{"formula": "FeGeOS", "sg": "Pca2₁", "xc": "DFT (r2SCAN)", "main component V_zz of the EFG tensor at Fe [×10²¹ V/m²]": 12.0, "η of the EFG at Fe": 0.71, "main component V_zz of the EFG tensor at Ge [×10²¹ V/m²]": -13.0, "η of the EFG at Ge": 0.53, "absolute value of eQV_zz/h at the germanium nucleus [MHz]": 61.7, "max. NQR freq. (Ge) [MHz]": 10.0}
{"formula": "full-Heusler MnRh₂Ge", "xc": "DFT (r2SCAN)", "Rh-4d N(E_F) per eV per Rh atom": 0.30, "Mn-3d N(E_F) per eV per Mn atom": 0.10, "Ge-4s N(E_F) per eV per Ge atom": 0.025, "Ge-4p N(E_F) per eV per Ge atom": 0.24}
{"formula": "YbAg", "sg": "Pnma", "xc": "DFT (r2SCAN)", "visible light transmittance of a 10 nm film [%]": 37, "hyperbolic bandwidth [eV]": 0.00, "mean imaginary dielectric constant ε₂ due to interband transitions at wavelengths of 800 to 2500 nm": 49}
{"formula": "InHg₂KF₈", "sg": "P-1", "xc": "DFT (r2SCAN)", "density-of-states mass of conduction electrons [m_0]": 0.55, "electron effective density of states (Nc) at room temperature [cm⁻³]": 1e+19, "energy separation to the next conduction band [eV]": 2.25, "effective mass of holes [m_0]": 5.4, "valence band DOS mass [m_0]": 6.7, "valence-band effective DOS at room temperature [cm⁻³]": 4.4e+20}
{"formula": "Ir₂RhRuLa₈", "sg": "P2/m", "xc": "DFT (r2SCAN)", "occupation n_4d per Rh atom": 8.3, "occupied Rh 4d band centre relative to E_F [eV]": -2.79, "occupation n_5d per Ir atom": 8.0, "occupied Ir 5d band centre relative to E_F [eV]": -2.97}
{"formula": "La₃TeI₇", "sg": "P3m1", "xc": "r2SCAN+rVV10", "average Bader volume per La atom [Å3]": 23.3, "average Bader volume per Te atom [Å3]": 52.3, "average Bader volume per I atom [Å3]": 53.8}
{"formula": "Cs2KSb2Cl9", "sg": "P-3m1", "xc": "r2SCAN+rVV10 shifted to the HSE06 gap", "ordinary index n_o at 589 nm (E ⊥ c)": 2.13, "real part of the refractive index for E ∥ c at 589 nm": 2.12}
{"formula": "SiPBr", "sg": "Pmn2₁", "xc": "r2SCAN+rVV10", "occupation n_3p per Si atom": 2.3, "occupation n_3p per P atom": 3.7, "centroid of the occupied P 3p PDOS (E_VBM = 0) [eV]": -2.45, "occupation n_4p per Br atom": 5.3, "centroid of the occupied Br 4p PDOS (E_VBM = 0) [eV]": -2.26}